Simulation summary

Crystal & System & Functional & Remark & Result \\
\hline
zinc-blende ZnS(110) surface with one H2S for every top-layer Zn, a third of them dissociated into SH and H & C atom (in C2H5Zn; bonded to 2 H, C and Zn) of the adsorbed product of the step S-H* + ZnEt2 → S-ZnEt* + C2H6, coverage 0.82 per nm² & r2SCAN on r2SCAN+rVV10 geometries & the surface is metastable, as it has a lower form; the product may have lower forms & ground-state Bader charge of C -0.26 e; QTAIM charge of C in the presence of the core hole, including the hole's charge -1.14 e; extra electrons in the adsorbate's Bader volumes with the core hole relative to the ground state (overestimate of charge transfer) 0.24 \\
zircon-type HfSiO4 & Al_Si-Si_Hf associate, charge -2, spin 1/2, about C1 symmetry, nucleus: Al with 4 O at 1.72 to 1.75 Å, part of the defect, 3.34 Å from the atom with the most spin & DD-PBE0 on HSE06 geometries & the isotropic part lacks core polarization & isotropic hyperfine parameter a for ²⁷Al 1.53 MHz; ²⁷Al anisotropic hyperfine constant b (A∥ = a + 2b) 0.66 MHz \\
hydroxylated m-HfO2(-111) with 2.3 terminal and 2.3 bridging OH per nm² & reaction O-SiH3* + H2O → O-SiH2(OH)* + H2 (co-reactant's ligand exchange; following O-H* + SiH3(NiPr2) → O-SiH3* + HNiPr2; the grafted Si is bonded to two O of the surface), 1.31 nm² cell & transition-state theory on HSE06-D3(BJ)//r2SCAN+rVV10 & r2SCAN+rVV10 missed its lab check on barriers; a higher saddle may lie on the way; the barrier may be largely the molecule's release from another site & log_10 r for barrier crossing from the gas phase (r in s⁻¹ per unoccupied site, p = 1 Torr, T = 300 °C) 3.3; log_10 r for barrier crossing from the gas phase (r in s⁻¹ per unoccupied site, p = 1 Torr, T = 400 °C) 3.2; log10 k for the surface reaction of the adsorbed reactant (k in s⁻¹, 100 °C) -1.7; log10 k for the surface reaction of the adsorbed reactant (k in s⁻¹, 200 °C) 1.5; log10 k for the surface reaction of the adsorbed reactant (k in s⁻¹, 300 °C) 3.6; log10 k for the surface reaction of the adsorbed reactant (k in s⁻¹, 400 °C) 5.0 \\
amorphous In-Zn oxide (In:Zn = 1:2) & O atom (bonded to 2 In and 2 Zn; to 2 In and 1 Zn without the defect; 3.84 Å from the defect) at interstitial H (charge -1; as a hydroxyl; nearest metals Zn at 2.3 Å, Zn at 2.4 Å, In at 2.8 Å, Zn at 3.0 Å and In at 3.0 Å) & r2SCAN & not checked against measurements; a learned potential made the glass; it may ionize in a larger cell; metals trap two of the electrons, and in HSE06 such forms are almost never as stable as charge +1; without the cell's charged background, about 0.2 eV higher per unit of positive charge; with the core hole its sign may differ & initial-state O 1s binding energy relative to the average for oxygen in the defect-free film 0.14 eV; initial-state O 1s core-level binding energy shift relative to the same atom in the defect-free structure 0.66 eV \\